r2SCAN+rVV10 gives C$_{11}$H$_{11}$F$_3$N$_2$O$_4$S (#2) an average QTAIM charge of C of 0.34 e, an average QTAIM charge of H of 0.17 e, an average QTAIM charge of O of -1.34 e, an average QTAIM charge of N of -0.84 e, an average QTAIM charge of S of 3.49 e and an average QTAIM charge of F of -0.67 e.
r2SCAN+rVV10 shifted to the HSE06 gap gives Bi6AtO12 (R-3) a long-wavelength index of refraction of 2.60, a high-frequency dielectric constant of 6.76, a real part of the complex refractive index at 589 nm of 2.32, a long-wavelength Δn of 0.252, a birefringence at a wavelength of 589 nm of 0.054 and a lowest photon energy with direct absorption coefficient α$_{dir}$ ≥ 1 μm⁻¹ of 1.22 eV.